Computed values

Task: estimate the HSE06 on r²SCAN geometries result for an O atom (bonded to 1 In, 2 Ga and 1 Zn; 3.41 Å from the defect) at interstitial H (charge +1; as a hydroxyl; nearest metals Ga at 2.4 Å, Zn at 2.6 Å, Ga at 2.7 Å, Ga at 2.9 Å and Zn at 3.0 Å) in amorphous mixed oxide of indium, gallium and zinc in the atomic proportions 1:3:2 (remark: such values missed their lab check; a learned potential made the glass).
Answer: ¹⁷O NMR quadrupolar coupling parameter C_Q 3.16 MHz

Task: estimate the HSE06 on r²SCAN geometries result for an O atom (bonded to 3 In; 3.66 Å from the defect) at an O vacancy (charge +2; the missing O was bonded to 4 In; nearest metals In at 2.3 Å, In at 2.5 Å, In at 2.6 Å, In at 2.9 Å and In at 3.2 Å) in amorphous In-Ga-Zn oxide (In:Ga:Zn = 3:2:1) (remark: such values missed their lab check; a learned potential made the glass).
Answer: ¹⁷O NMR quadrupolar coupling parameter C_Q 5.41 MHz

Task: estimate the r²SCAN with semicore states result for an O atom (bonded to 2 Ga and 1 Zn at 1.83 to 2.00 Å) in non-crystalline Ga-Zn oxide of metal composition Ga:Zn = 2:1 (quenched sample no. 5, free of defects) (remark: such values missed their lab check; a learned potential made the glass).
Answer: ¹⁷O NMR quadrupolar coupling parameter C_Q 5.14 MHz

Q: What does HSE06 on r²SCAN geometries give for an O atom (bonded to 1 In and 2 Zn; 3.42 Å from the defect) at an O vacancy holding two H (charge 0; as two H on metals; the missing O was bonded to 2 In and 2 Zn; nearest metals In at 2.1 Å, Zn at 2.2 Å, Zn at 2.4 Å, In at 2.8 Å and Zn at 3.0 Å) in non-crystalline In-Zn oxide of metal composition In:Zn = 1:2 (remark: such values missed their lab check; a learned potential made the glass; includes a lasting rearrangement of the glass)?
A: The ¹⁷O NMR quadrupolar coupling parameter C_Q is 5.00 MHz.